Simulation summary

When Ga-site-doped InGaZnO₄ (R3m, Ti/(Ti + Ga) = 6.25 at.%, N_Ti = 7.7×10²⁰ cm⁻³) (crystal with Ga and Zn in separate layers, periodic array of neutral dopants, at the undoped r2SCAN lattice, no spin-orbit coupling) is calculated with LAK on r2SCAN geometries (remark: the same calculation in HSE06 missed its lab check), the Fermi level position above the VBM is 2.993 eV, the shift of the absorption edge to higher energy is 1.023 eV, the m*_e,opt is 0.409 m0 and the unscreened free-carrier plasma energy is 1.61 eV.
We ran one-shot HSE06 on r2SCAN+rVV10 orbitals and geometries on a freestanding (100)-oriented monoclinic Hf₀.₅Zr₀.₅O₂ (P21/c) thin film with a thickness of 6 cation layers (Hf and Zr in alternate planes, bare) (remark: not checked against measurements; the k-mesh can miss a band edge) and found that its electron affinity measured from the bulk E_C to the mean of the two surface vacuum levels is 3.11 eV.
We ran transition-state theory on r2SCAN+rVV10 on an individual He atom on a defect-free, free-standing trigonal prismatic (1H) WS₂ monolayer (remark: not checked against measurements; rough, by a factor of ten or more; no tunnelling) and found that its log10 of the crossing frequency in s⁻¹ through a single pore from the gas at 1 bar, 25 °C is -94.4, its base-10 logarithm of the per-pore translocation prefactor in s⁻¹ from the gas phase at 1 bar and 25 °C is 5.4, its log10 of the crossing frequency in s⁻¹ through a single pore from the gas at 1 bar, 400 °C is -38.1 and its base-10 logarithm of the per-pore translocation prefactor in s⁻¹ from the gas phase at 1 bar and 400 °C is 6.0.
When the reaction Ru(acac)3* → Ru(acac)2* + acac* on Ru/Si-terminated CsCl-type RuSi(110) (acac: acetylacetonate) is calculated with RPBE//rev-vdW-DF2 (remark: DFT didn't follow the whole path), the transition-state level on the energy profile, with the gas-phase reactant as zero is 2.54 eV.
We ran ωB97X-D3(BJ) on gaseous Ti(SiH3)Cl3⁺ (doublet, rearranged, cation of: trichloro(silyl)titanium) and found that its zero-point vibrational energy is 0.846 eV, its min. harmonic vib. freq. is 36 1/cm and its largest harmonic wavenumber is 2386 1/cm.
We ran ωB97M-V/SMD//B3LYP-D4 on the second transition state in the aqueous cleavage of the Si-O bond of SiF2-O in the ring SiF2O(SiH2O)3 (a cluster model of SiO2) by water (helped by H3PO4) (3 further explicit waters, etchant at 1 mol/L, associative path; at this point: 2 H transfers) and found that its Si-O WBO (bond to leaving group) is 0.62, its q_IAO(central Si) is 1.96 e and its q_IAO(leaving O) is -0.99 e.
We ran PBE0-D3(BJ) on gaseous BH2OCH(CH2N(CH3)2)(CH3) and found that its shortest C-C bond length is 1.510 angstrom, its r_max(C–C) is 1.55 angstrom, its shortest C-N distance is 1.460 angstrom and its longest C-N bond length is 1.49 angstrom.
When an O vacancy (charge -2; 1.8 Å into the orthorhombic Hf0.5Zr0.5O2 from the interface; nearest its centre are Zr at 1.8 Å, Hf at 1.8 Å and Zr at 2.1 Å) in a stack of o-Hf₀.₅Zr₀.₅O₂(100) on a-SiO₂ is calculated with PBEsol on HSE06 geometries (remark: atoms' shifts narrowly missed their lab check; one small model of the interface; the alloy is an ordered stand-in), the initial-state O 1s BE shift due to the defect for the atom with the lower of 2 distinct values 3.2 Å from its center is -0.33 eV, the defect-induced O 1s BE shift without final-state effects (one atom 3.2 Å from the defect center, higher signed value of the 2 site types there) is -0.19 eV, the defect-induced Zr 3d BE shift in the initial-state approximation (one atom, 3.2 Å from the defect center) is -0.56 eV, the defect-induced O 1s BE shift in the initial-state approximation (one atom, 3.6 Å from the defect center) is -0.41 eV and the defect-induced O 1s BE shift in the initial-state approximation (one atom, 3.7 Å from the defect center) is -0.22 eV.
When adsorbed WF₆ on amorphous SiO₂ at an OH coverage of 4.1 groups per nm² (coverage 0.69 per nm², reacted: split into WF5 (on O) and F (on Si), 1 W-F bond opened) is calculated with HSE06-D3//r2SCAN+rVV10 (remark: the same calculation in r2SCAN+rVV10 missed its lab check; one small patch, and a learned potential made the glass; the surface is metastable, as it has a lower form; other products may be lower), the energy of reactive adsorption from the gas phase, negative for exothermic adsorption is -1.66 eV.
We ran transition-state theory on optB88-vdW//r2SCAN+rVV10 on the reaction O-H* + HfCp2Me2 → O-Hf(C5H5)Me2* + CpH (HfCp2Me2 = bis(cyclopentadienyl)dimethylhafnium) on TiN(111), with a full layer of O in the places of the next N, and H on one O in three (0.93 nm² cell, gas at 10 Pa) (remark: r2SCAN+rVV10 missed its lab check on sticking probabilities; a lower path may exist; a structure isn't fully relaxed; crowded by its periodic images; the path was followed in a higher electronic state; the saddle may be that of another motion; with estimated vibrations) and found that its common logarithm of the net per-site reaction rate in s⁻¹ at 150 °C, competition from other reactions ignored is -7.0, its common logarithm of the net per-site reaction rate in s⁻¹ at 250 °C, competition from other reactions ignored is -5.9, its common logarithm of the net per-site reaction rate in s⁻¹ at 350 °C, competition from other reactions ignored is -5.2 and its common logarithm of the net per-site reaction rate in s⁻¹ at 450 °C, competition from other reactions ignored is -4.6.
When a defect pair of a F-on-O substitution and a F-on-O substitution in C-type Y₂O₃ (in its lowest form at each charge) is calculated with DD-r2SCAN (remark: not checked against measurements), the relaxation volume ΔV_rel of the -1 charge state, Fermi energy at the valence band edge is 9.9 Å³ and the trace of the relaxation volume tensor for q = -1, E_F at the CBM is 5.3 Å³.
When a defect pair of a B vacancy and interstitial H in B1 N1 (space group F4̄3m) (in its lowest form at each charge) is calculated with HSE06 (remark: it may have changed its form; not checked against measurements), the (0/-1) transition level above the valence band maximum under -2% biaxial (001) in-plane strain, for the lowest-energy orientation is 1.711 eV.